Calculated properties

According to transition-state theory on rev-vdW-DF2//r2SCAN+rVV10, HfCl4 adsorbed on a full inhibitor layer of 1,3-diisopropylimidazol-2-ylidene (bound by IiPr → C9H15N2* + ½ H2; 1.3 per nm²), less one molecule per cell, on bare tungsten(110) (1.48 nm² periodic slab model) (remark: not checked against measurements; with estimated vibrations) has an Arrhenius desorption activation energy of the intact molecule at 250 °C of 2.83 eV, a log10 of the molecular desorption rate constant in s⁻¹ at 150 °C of -15.4, a log10 of the molecular desorption rate constant in s⁻¹ at 250 °C of -9.0 and a log10 of the molecular desorption rate constant in s⁻¹ at 350 °C of -4.6.
At the DD-PBE0 on HSE06 geometries level, an aluminum-vacancy complex (V_Si–Al_Si) in Si (charge -1, spin 1, about D3d symmetry, nucleus: Si with 3 Si at 2.35 to 2.41 Å and 1 Al at 2.76 Å, with the most spin, mean of 6 alike) (remark: the ground state is unsure) shows a Voronoi atomic spin population ρ of 0.164 electrons.